Simulation summary

Within PBEsol ΔSCF on r2SCAN+rVV10 geometries, a Cl atom (in BCl2; bonded to B, and to Al of the surface) of reacted BCl3 (split into BCl2 (on Al and O) and Cl (on Al)) on bare amorphous Al2O3 (coverage 0.90 per nm²) (remark: its lab check passed, but had no case like this; one small patch, and a learned potential made the glass; other products may be lower) is found to have a Cl 2p3/2 BE (vs. E_vac of the adsorbate-free surface, one-point calibration to experiment) of 205.82 eV.
A Cl atom (bonded to H, and to Ti of the surface; donating an H bond to O) of intact adsorbed HCl on bare anatase TiO2(101) (coverage 0.86 per nm²) was studied in PBEsol ΔSCF on r2SCAN+rVV10 geometries (remark: its lab check passed, but had no case like this), where its Cl 2p3/2 BE (vs. E_vac of the adsorbate-free surface, one-point calibration to experiment) equals 205.52 eV.
Within PBEsol ΔSCF on r2SCAN+rVV10 geometries, a Cl atom (bonded to B, and to Al of the surface; one of 2 alike) of intact adsorbed BCl3 on AlN(0001), with three F for every four top Al atoms (coverage 1.00 per nm²) (remark: its lab check passed, but had no case like this; the slab has an unscreened polarization field; the slab's own field lowers the top's lines by roughly 0.55 eV against the substrate's; a bond of the surface opens) is found to have a Cl 2p3/2 BE (vs. E_vac of the adsorbate-free surface, one-point calibration to experiment) of 206.55 eV.
A Cl atom (in Cl3HW; bonded to W; Cl-W 2.32 Å; one of 2 alike) of the adsorbed product of the step O-WCl4* + AlHMe2 → O-WHCl3* + AlMe2Cl (earlier: WCl5 binds at O-H and loses Cl as HCl) on silanol-terminated SiO2 (α-cristobalite, (101) face) with 4.9 single ≡Si–OH sites per nm² (coverage = 0.61/nm2) was studied in PBEsol ΔSCF on r2SCAN+rVV10 geometries (remark: its lab check passed, but had no case like this; the product may have lower forms), where its Cl 2p3/2 BE (vs. E_vac of the adsorbate-free surface, one-point calibration to experiment) equals 204.16 eV.